* Ga3AlN2P2 (Cm), -0.75% uniaxial strain along [010]: r2SCAN E_strain 0.557 meV/atom, uniaxial stress (+ tensile, − compressive) -1.572 GPa
* Ga3Os (P4_2/mnm), +1.2% isotropic strain within the (001) plane: PBEsol E_strain 3.440 meV/atom, average of the two in-plane principal stresses (tension taken as positive) 2.552 GPa
* Mg3V2O8 (magnesium orthovanadate) (Cmce), +1% isotropic strain within the (100) plane: MACE-MPA-0 (machine-learned potential) E_strain 1.656 meV/atom, average of the two in-plane principal stresses (tension taken as positive) 2.290 GPa
* Cu2GeSTe3Zn (Cm), uniaxial strain ε = +1.2% along [010]: r2SCAN E_strain 0.879 meV/atom, uniaxial stress (+ tensile, − compressive) 0.936 GPa
* HfSe6Sn2 (R-3), uniaxial strain ε = +1.2% along [11-20]: BEEF-vdW E_strain 0.916 meV/atom, uniaxial stress (+ tensile, − compressive) 0.820 GPa
* AgCuCdSnSeS3 (P1), +3% biaxial strain in the (010) plane: PET-MAD-S 1.6 (machine-learned potential) E_strain 8.237 meV/atom, average of the two in-plane principal stresses (tension taken as positive) 1.896 GPa
* Sr2AlNbO6 (Fm-3m), +1% biaxial strain in the (110) plane, other dimensions held: r2SCAN E_strain 3.230 meV/atom, average of the two in-plane principal stresses (tension taken as positive) 4.281 GPa
* wurtzite BeO (P63mc), +1.8% shear strain between [0001] and [1-100]: r²SCAN-L E_strain 0.996 meV/atom, τ 2.550 GPa
* AgAlCd2Te4 (I-42m), +3% (001) biaxial strain, out-of-plane dimension fixed: r2SCAN E_strain 15.87 meV/atom, average of the two in-plane principal stresses (tension taken as positive) 2.404 GPa
* 3R-copper indium oxide, [0001]–[1-100] shear strain: +2.4%: SevenNet-0 (machine-learned potential) E_strain 0.286 meV/atom, τ 0.264 GPa
* α-PbO2-type germanium(IV) oxide, [010]–[100] shear strain: +1.5%: r²SCAN+D3(BJ)-ATM E_strain 1.152 meV/atom, τ 2.708 GPa
* open-framework elemental silicon (Si24) (Cmcm), uniaxial strain ε = +0.8% along [010]: GFN1-xTB (tight binding) E_strain 0.601 meV/atom, uniaxial stress (+ tensile, − compressive) 1.016 GPa
* BiIn2S2Sb (Cm), uniaxial strain ε = -1% along [010]: vdW-DF3-opt1 E_strain 0.424 meV/atom, uniaxial stress (+ tensile, − compressive) -0.480 GPa
* ordered In0.6Al0.4Sb0.4As0.6 (R3m), uniaxial strain ε = +1% along [1-100]: PBEsol E_strain 0.356 meV/atom, uniaxial stress (+ tensile, − compressive) 0.559 GPa
* V2O5 (divanadium pentoxide) (P-1), uniaxial strain ε = -2% along [100]: rVV10 E_strain 0.503 meV/atom, uniaxial stress (+ tensile, − compressive) -0.646 GPa
* WZ indium monophosphide, uniaxial strain ε = +1.5% along [1-100]: MACE-MPA-0 (machine-learned potential) E_strain 1.363 meV/atom, uniaxial stress (+ tensile, − compressive) 1.098 GPa
* α-NaFeO2-type HfN2Sr, +1% isotropic strain within the (0001) plane: CHGNet 0.3.0 (machine-learned potential) E_strain 2.556 meV/atom, average of the two in-plane principal stresses (tension taken as positive) 2.875 GPa
* rocksalt lead monosulfide, [110]–[001] shear strain: +3%: LDA E_strain 1.043 meV/atom, τ 0.519 GPa
* Ge2N2O (Imm2), -0.8% isotropic strain within the (001) plane: r2SCAN E_strain 1.513 meV/atom, average of the two in-plane principal stresses (tension taken as positive) -1.918 GPa
* rocksalt magnesium selenide (Fm-3m), uniaxial strain ε = +2.4% along [001]: PBEsol E_strain 3.323 meV/atom, uniaxial stress (+ tensile, − compressive) 2.424 GPa
* AlSb (aluminium antimonide), uniaxial strain ε = -2% along [111]: PBEsol E_strain 3.358 meV/atom, uniaxial stress (+ tensile, − compressive) -1.800 GPa
* I6MgPb2 (C2/m), uniaxial strain ε = -1.5% along [010]: rVV10 E_strain 0.680 meV/atom, uniaxial stress (+ tensile, − compressive) -0.375 GPa
* Ru3Zn (P-6m2), +1% biaxial strain in the (10-10) plane: PET-OMat-S (machine-learned potential) E_strain 3.488 meV/atom, average of the two in-plane principal stresses (tension taken as positive) 3.951 GPa
* ordered Ga0.5Al0.5N (R-3m), uniaxial strain ε = +1.6% along [11-20]: PBEsol E_strain 3.101 meV/atom, uniaxial stress (+ tensile, − compressive) 6.919 GPa
* CuV2O6 (P-1), -0.5% uniaxial strain along [001]: MACE-MPA-0+D3(BJ) (machine-learned potential) E_strain 0.066 meV/atom, uniaxial stress (+ tensile, − compressive) -0.300 GPa
* Ag2CdTe4V (I-42m), uniaxial strain ε = -0.5% along [001]: SevenNet-0 (machine-learned potential) E_strain 0.031 meV/atom, uniaxial stress (+ tensile, − compressive) -0.062 GPa
* As2In7P2Sb3 (R3m), uniaxial strain ∥ [0001]: +2.4%, transverse dimensions constant: r2SCAN E_strain 5.370 meV/atom, uniaxial stress (+ tensile, − compressive) 2.311 GPa
* Se2Te (C2/m), uniaxial strain ∥ [001]: +2%, transverse dimensions constant: r²SCAN+D3(BJ) E_strain 2.599 meV/atom, uniaxial stress (+ tensile, − compressive) 1.475 GPa
* InOSn3 (Pm-3m), -2% isotropic strain within the (001) plane: GAM (remark: doubtful) E_strain 7.312 meV/atom
* MgZn3S2Te2 (C2), -1.6% uniaxial strain along [100]: r2SCAN E_strain 1.115 meV/atom, uniaxial stress (+ tensile, − compressive) -0.895 GPa
* AsIn4N3 (P3m1), uniaxial strain ε = -3.6% along [0001]: HISS (remark: doubtful) E_strain 13.05 meV/atom
* K2NiF4-type distrontium titanate, [110]–[001] shear strain: +1.2%: rigid-ion Morse (force field) E_strain 0.304 meV/atom, τ 0.617 GPa